bixbyite In2O3 in Ia-3, no. 206, gallium on the indium site next to the indium vacancy (GaIn–VIn), on the In site with 6 O neighbours at a mean 2.19 Å and the In site with 6 O neighbours at a mean 2.19 Å, net spin 0 μB at charge -1 and 1 μB at charge -2, in a metastable form at charge -1
functional: DD-r2SCAN
remark: one charge is never the lowest (negative U)
mass-weighted displacement ΔQ between the charge states (-1/-2): 6.05 amu^½ Å
largest displacement of an atom between the charge states (-1/-2): 0.93 Å

hexagonal GaN, beryllium on the gallium site next to scandium on the gallium site (BeGa–ScGa), net spin 1 μB at charge 0 and 0 μB at charge -1
functional: HISS
mass-weighted displacement ΔQ between the charge states (0/-1): 2.99 amu^½ Å
largest displacement of an atom between the charge states (0/-1): 0.45 Å

4H-SiC in P63mc, P on C's site next to interstitial H, on the quasi-cubic site of C, net spin 0 μB at charge +2 and 1 μB at charge +1, in a metastable form at charge +1
functional: HISS
remark: one charge is never the lowest (negative U); it has rearranged away from the named sites; the pair isn't bound at some charges
mass-weighted displacement ΔQ between the charge states (+2/+1): 1.30 amu^½ Å
largest displacement of an atom between the charge states (+2/+1): 0.39 Å

α-quartz SiO2 in P3221, no. 154, silver on the silicon site (AgSi), net spin 1 μB at charge 0 and 0 μB at charge -1
functional: HSE06
mass-weighted displacement ΔQ between the charge states (0/-1): 8.06 amu^½ Å
largest displacement of an atom between the charge states (0/-1): 0.57 Å